{"compound": "the gas-phase dissociative electron attachment e⁻ + SFCl → SCl⁻ + F", "method": "r2SCAN-D4//ωB97X-D3(BJ)", "remark": "not checked against measurements", "thermochemical threshold energy at 0 K [eV]": 1.16}
{"compound": "amorphous indium-gallium oxide (1:2 In:Ga)", "system": "Ga atom (bonded to 5 O; 2.70 Å from the defect) at interstitial H (charge -1; as a hydroxyl; nearest metals Ga at 2.3 Å, Ga at 2.6 Å, Ga at 2.7 Å, In at 2.8 Å and Ga at 3.1 Å)", "method": "LAK on r2SCAN geometries", "remark": "such values missed their lab check; a learned potential made the glass; metals trap two of the electrons, and in HSE06 such forms are almost never as stable as charge +1; includes a lasting rearrangement of the glass", "quadrupole coupling C_Q of ⁷¹Ga [MHz]": -16.5}
{"compound": "H-passivated Ge(111)", "system": "reaction AsH3(g) + H* → AsH2* + H2(g) (exchange with a surface group; the two bonds swap partners) at a surface Ge atom, surface supercell of 1.25 nm²", "method": "transition-state theory on HSE06-D3(BJ)//r2SCAN+rVV10 with a ωB97M-V cluster correction", "remark": "not checked against measurements", "log10 of the rate of crossing the barrier in s⁻¹ (from the gas at 1 Torr, per free site, 300 °C)": -14.1, "log10 of the rate of crossing the barrier in s⁻¹ (from the gas at 1 Torr, per free site, 400 °C)": -11.5, "log10 of the rate of crossing the barrier in s⁻¹ (from the gas at 1 Torr, per free site, 500 °C)": -9.6, "log10 of the rate constant of crossing the barrier in s⁻¹ (from the adsorbed state, 300 °C)": -6.3, "log10 of the rate constant of crossing the barrier in s⁻¹ (from the adsorbed state, 400 °C)": -3.6}
{"compound": "hydroxyl-terminated α-Al2O3(0001) (15.3 μ-OH/nm²)", "system": "band of the O-H stretch of hydrogen-bonded OH bonded to two Al (the higher in wavenumber of 2 such; one mode per cell) at the reacting site after the step O-H* + Hf(OMe)4 → O-Hf(OMe)3* + MeOH, simulation cell of 1.4 nm²", "method": "rev-vdW-DF2", "remark": "not checked against measurements; the product may have lower forms", "infrared intensity (per cell, field normal to the surface) [km/mol]": 260}
{"compound": "lithium interstitial in amorphous SiO2", "system": "in charge state +1, E_F = (E_VBM + E_CBM)/2, averaged over the most favourable site per cell", "method": "r2SCAN+rVV10 on r2SCAN geometries", "remark": "not checked against measurements; a learned potential made the glass", "solution energy (against bulk Li) [eV]": -1.85, "solution energy (against a free Li atom) [eV]": -3.47}
{"compound": "reaction cyclo[CCCHCHCH]* → CHCHCHCC* on Mo/N-terminated β-Mo2N(001)", "method": "rev-vdW-DF2", "remark": "not checked against measurements", "reaction energy (each species adsorbed separately) [eV]": 0.00}
{"compound": "the gas-phase reaction BHBr2 → BBr + HBr", "method": "PBE0-D3(BJ)", "remark": "not checked against measurements", "reaction enthalpy at 298 K [kJ/mol]": 360.6, "reaction entropy at 298 K and 1 bar [J/(mol K)]": 132}
{"compound": "non-crystalline Si3N4 with 4.3 surface NH2 and 4.3 surface NH per square nanometer", "system": "reaction N-[C4H8O]* + Ru(EtCp)(dmpd) → N-Ru(EtCp)* + [C4H8O]dmpd* (Ru(EtCp)(dmpd) = (2,4-dimethylpentadienyl)(ethylcyclopentadienyl)ruthenium) at a full inhibitor layer of butanal (bound by butanal → C4H8O*; 0.9 per nm²), supercell area of 1.16 nm²", "method": "rev-vdW-DF2//r2SCAN+rVV10", "remark": "not checked against measurements; crowded by its periodic images; from a constrained structure, not a true saddle; its edge-sharing tetrahedra may be unusually reactive; one patch of a glass that a learned potential made; the slab has a lower form", "activation barrier (from the adsorbed state) [eV]": 6.30}
{"compound": "reaction TiCl4(g) + 7/3 Al(CH3)3(g) + 7/2 H2(g) → TiAl(s) + 4/3 AlCl3(g) + 7 CH4(g)", "method": "optB88-vdW//rev-vdW-DF2", "remark": "this method missed its lab check, putting depositions too far uphill", "electronic reaction energy [eV]": -4.40, "reaction free energy with each gas at 1 bar (200 °C) [eV]": -4.07, "reaction free energy with each gas at 1 bar (300 °C) [eV]": -4.12, "reaction free energy with each gas at 1 bar (400 °C) [eV]": -4.15}
{"compound": "InGaZnO4 in the amorphous state", "system": "In atom (neighbours O at 2.12, 2.13, 2.15, 2.19, 2.29 and 2.37 Å; nearest metal Ga at 3.08 Å; 3.29 Å from the defect) at interstitial H (charge 0; as H on metal; nearest metals Zn at 1.7 Å, Zn at 2.0 Å, Ga at 2.7 Å, Zn at 2.9 Å and In at 3.2 Å)", "method": "LAK on r2SCAN geometries", "remark": "a learned potential made the glass; this form is never the stable one in HSE06", "net s spin on the atom (in its PAW sphere) [electrons]": -0.001, "net p spin on the atom (in its PAW sphere) [electrons]": -0.001, "net d spin on the atom (in its PAW sphere) [electrons]": 0.000}
{"compound": "oxidative reaction of H2O2 with the Ge–H bond of Ge(SiH3)3–H (a molecular model of SiGe) in aqueous medium", "system": "+3 explicit H2O, 1 M etchant, 1-step oxidation", "method": "PBE0-D3(BJ)/SMD//B3LYP-D4", "remark": "this method missed its lab check; B3LYP-D4 and ωB97M-V disagree, so the saddle may be misplaced; ωB97M-V's barriers for Ge and SiGe are far above those from measured etch rates", "Gibbs energy barrier at 25 °C (largest rise from the reactants or any minimum reached first) [kJ/mol]": 125.0, "log10 of the Eyring rate per bond in s⁻¹ (25 °C, 1 mol/L of etchant)": -9.1}
{"compound": "perovskite BaTiO3", "system": "(001) film at -2% biaxial strain, space group P4mm, pseudocubic axes a ≤ b, single domain at 0 K and fixed strain", "method": "r2SCAN+rVV10 with PBEsol's Born charges and ε∞", "remark": "this method missed its lab check; the cell is polar, so this may be a frozen ferroelectric's response; r2SCAN+rVV10 missed a lab check of how strain shifts anatase's soft mode", "polarization induced by 1 MV/cm (normal to the film, in the softer sense) [μC/cm²]": 1.82, "energy density stored at 1 MV/cm (normal to the film, in the softer sense) [J/cm³]": 0.91}
{"compound": "otherwise H-covered 4H-SiC(0001) with bilayer steps", "system": "reaction SiH2(g) + CH3* → CH2(SiH3)* (insertion in a surface bond) at a surface C atom at a step's edge, a neighbouring C bears H, 2.62 nm² cell", "method": "HSE06-D3(BJ)//r2SCAN+rVV10", "remark": "not checked against measurements", "activation barrier (from the adsorbed state) [eV]": 1.26, "reverse barrier [eV]": 2.82}
{"compound": "W(CO)3 on W(110)", "method": "rev-vdW-DF2", "net Bader charge on the adsorbate [e]": -3.07, "work function change on adsorption (one adsorbate per 1.14 nm²) [eV]": -0.01, "highest harmonic wavenumber of the adsorbate [cm-1]": 1160}
{"compound": "bare (101)-oriented anatase TiO2 substrate", "system": "ordered monolayer of the phosphonic acid C2H7O3P (R-PO(OH)2 → RPO3H* + H*, R = ethyl, H* on a surface anion)", "method": "r2SCAN+rVV10 on rev-vdW-DF2 geometries", "remark": "this kind of calculation missed its lab check; at one density or more, protons moved, so the layer isn't quite the equation's product", "packing density with the lowest energy per molecule (out of 2.58, 3.45 and 5.17) [molecules/nm²]": 2.58}
{"compound": "rutile-phase TiO2 containing 1 Sr in place of Ti and 1 vacant O site per 16 formula units", "system": "stress-free Cm structure, most stable atomic arrangement found, ideal rutile cell setting (a ≤ b)", "method": "PBEsol on r2SCAN+rVV10 geometries", "remark": "not checked against measurements; the rutile cell is partly reconstructed; the rutile cell can't hold a distortion that may lower it", "mean Born effective charge of Ti along a [e]": 5.61, "mean Born effective charge of Ti along b [e]": 5.61, "mean Born effective charge of Ti along c [e]": 6.94, "mean Born effective charge of Sr along a [e]": 3.10, "mean Born effective charge of Sr along b [e]": 3.10, "mean Born effective charge of Sr along c [e]": 2.67}